First-principles data

r2SCAN meta-GGA predicts that MoSrN₂ [Pna2₁, orthorhombic] has a magnetic moment per atom of 0.0 Bohr magnetons per atom. r²SCAN+U predicts that NiZnSrO₃ [Cmcm, orthorhombic] has a magnetic moment per atom of 0.0 Bohr magnetons per atom. r2SCAN meta-GGA predicts that SnInV₆ [Pmma, orthorhombic] has a magnetic moment per atom of 0.0 Bohr magnetons per atom. r²SCAN+rVV10 gives AgBi2SbO6 [R-3m] a magnetic moment per atom of 0.0 Bohr magnetons per atom. r²SCANh gives NbCuO₃ [R3c, rhombohedral] a magnetic moment per atom of 0.0 Bohr magnetons per atom. r2SCAN meta-GGA gives Zr3O2 [R3m] a magnetic moment per atom of 0.0 Bohr magnetons per atom. r2SCAN meta-GGA gives MoZn₂YO₆ [P2₁/c, monoclinic] a magnetic moment per atom of 0.0 Bohr magnetons per atom. r2SCAN meta-GGA gives T′-Nd2CuO4 [I4/mmm] (remark: 4f moments left out) a magnetic moment per atom of 0.0 Bohr magnetons per atom. r2SCAN meta-GGA predicts that CoMnZr₂Si₂ [P2₁/m, monoclinic] has a magnetic moment per atom of 0.0 Bohr magnetons per atom. r2SCAN meta-GGA predicts that Ag₂Pd₅Si₃ [P4/mmm, tetragonal] has a magnetic moment per atom of 0.0 Bohr magnetons per atom. r2SCAN meta-GGA gives Ca3RuInP4 [Pmn21] a magnetic moment per atom of 0.0 Bohr magnetons per atom. r2SCAN meta-GGA predicts that Al₂Ge₃N₄ [Cmc2₁, orthorhombic] has a magnetic moment per atom of 0.0 Bohr magnetons per atom. r²SCAN+rVV10 predicts that monoclinic CuF₂ [P2₁/c, monoclinic] has a magnetic moment per atom of 0.0 Bohr magnetons per atom. r2SCAN meta-GGA gives HgZnF4 [P2/c] a magnetic moment per atom of 0.0 Bohr magnetons per atom. DFT (PBEsol) predicts that CuMg4Mo6N12 [P312] has a magnetic moment per atom of 0.0 Bohr magnetons per atom. r²SCAN+rVV10 gives BiSeO2 [P4/nmm] a magnetic moment per atom of 0.0 Bohr magnetons per atom. r2SCAN meta-GGA gives FeSb [Pbcm, orthorhombic] a magnetic moment per atom of 0.0 Bohr magnetons per atom. r2SCAN meta-GGA predicts that Ni₆Mg₂Si₅ [Pm-3, cubic] has a magnetic moment per atom of 0.0 Bohr magnetons per atom. r2SCAN meta-GGA predicts that Ag3VO4 [Pnma] has a magnetic moment per atom of 0.0 Bohr magnetons per atom. r²SCAN+rVV10 gives Er(OH)Se [P63mc] (remark: 4f moments left out) a magnetic moment per atom of 0.0 Bohr magnetons per atom. r²SCAN+rVV10 predicts that CrTiNb2S4 [P2/c] has a magnetic moment per atom of 0.0 Bohr magnetons per atom. r2SCAN meta-GGA predicts that BaAl2ZrO6 [P-1] has a magnetic moment per atom of 0.0 Bohr magnetons per atom. r2SCAN meta-GGA predicts that moganite-type AlPO₄ [P2/c, monoclinic] has a magnetic moment per atom of 0.0 Bohr magnetons per atom. r2SCAN meta-GGA gives Fe₂AgNaS₄ [P2₁, monoclinic] a magnetic moment per atom of 1.2 Bohr magnetons per atom.